Calculated properties

Crystal & Space group & Case & Theory & Remark & ¹⁸³W isotropic hyperfine coupling constant [MHz] \\
\hline
ordered Hf$_{0.5}$Zr$_{0.5}$O$_2$ & Pc, no. 7 & (N$_{O}$–W$_{Hf}$) defect complex, polar orthorhombic phase, Hf and Zr in alternate (001) planes, charge 0, spin 1/2, on the O site with 2 Hf and 1 Zr at a mean 2.11 Å, about C1 symmetry, nucleus: W with 1 N at 1.77 Å and 5 O at 1.99 to 2.30 Å, part of the defect and with the most spin & HSE06 & transition-metal guests' couplings missed their lab check; much of the isotropic part may be the PAW potential's error; the PAW potential made test molecules' isotropic parts too large; the orbital term is left out, and may be large; the isotropic part lacks core polarization; in a test radical the isotropic part was over 25% off the all-electron value & -188 \\